| formula | symmetry | theory | calculated electronic band gap [eV] |
|---|---|---|---|
| W5RuOsIr5 | No. 10 | DFT (r2SCAN) | 0.00 |
| Sn2Ta2O7 | No. 227 | DFT (r2SCAN) | 1.65 |